Computed values

CdCaSr (P4/nmm, tetragonal) by r2SCAN+D3(BJ) -> mean atomic volume 36.7 Å³/atom